Simulation summary

We ran RPBE//rev-vdW-DF2 on the reaction IrH(CO)3* + H* → Ir(CO)3* + H2* on Al/Ir-terminated IrAl(110) (remark: only an estimate, as no saddle converged) and found that its energy barrier measured from the isolated adsorbed reactants is 1.16 eV. We ran rev-vdW-DF2 on SiBr* + H* → HBr* + Si* on an Si-terminated tetragonal-phase MoSi2(112) slab (remark: this method missed its lab check; the surface itself rearranges) and found that its energy barrier measured from the isolated adsorbed reactants is 1.33 eV.